An O atom (bonded to 2 In and 2 Ga; 2.93 Å from the defect) at an O vacancy holding one H (charge +1; as H on metal; the missing O was bonded to 2 Ga and 1 Zn; nearest metals Ga at 1.8 Å, Zn at 2.0 Å, Ga at 2.8 Å, Zn at 3.2 Å and In at 3.3 Å) in non-crystalline InGaZnO₄ was studied in HSE06 on r2SCAN geometries (remark: such values missed their lab check; a learned potential made the glass), where its ¹⁷O quadrupole coupling constant (C_Q) equals 5.00 MHz.